SrMgCu2 [P4/mmm] by DFT-PBEsol -> volume 20.0 Å³/atom
Ba3SrCa4Sn4 [Pm] by DFT-PBEsol -> formation energy -0.71 eV/atom
tetragonal Pd4AgAuSn2 [P4/mmm], 1 + 1 superlattice by DFT (LDA) -> density of states within about 0.4 eV of the Fermi level 0.409 states/eV per atom
orthorhombic ordered CoAl0.5Ga0.5Ge [Pmc2_1], 1 + 1 superlattice by DFT-PBEsol -> volume 14.2 Å³/atom
KInAs [C2/m] by DFT (LDA) (remark: doubtful: the gap is so narrow that the bands may be inverted) -> mean electron effective mass 0.14 m_e
tetragonal ordered Hf0.5Ti0.5Pd3 [P4/mmm], 1 + 1 superlattice by hybrid DFT (HSE06) -> calculated band gap 0.00 eV
orthorhombic ordered Y3Hf0.5Ti0.5O [Pmma], 2 + 2 superlattice by DFT-PBEsol -> volume 21.2 Å³/atom
tetragonal HfIn3 [I4/mmm] by DFT-PBEsol -> volume 21.4 Å³/atom